Computed values

According to r²SCAN+rVV10, initially bare Ag(111), after adsorbing 27.8 O per nm² (0.86 nm² cell) (remark: a rebuilt layer, which a real surface needn't reach; from a provisional projection; the slab may be too thin) has a mean O-Ag ICOHP (added O bonded to 4 Ag, with at least one of those over 0.6 Å above it) of -1.92 eV and a mean O-Ag bond order ICOBI (added O bonded to 4 Ag, with at least one of those over 0.6 Å above it) of 0.29.
At the LC-ωPBE-D3(BJ)/SMD//B3LYP-D4 level, the aqueous cleavage of the Zn-O bond of Zn(OH)(H2O)2-OIn(OH)2(H2O) (a cluster model of an oxide of In, Ga, Zn or Sn, such as IGZO or ITO) by HF with H3O⁺ (extra explicit H2O: 3, etchant: 1 mol/L, preassociated, pathway: metal binds incoming ligand first) (remark: this method missed its lab check; the change with temperature is unreliable; the metal has fewer neighbors than in many solids, so may react far more easily than its film; the metal may hold too few waters; ωB97M-V's barriers on metals are below measured ones; forms with a further bridge, which can be much lower, were left out) shows a log10 of the Eyring rate per bond in s⁻¹ (80 °C, 1 mol/L of preassociated etchant) of 8.0.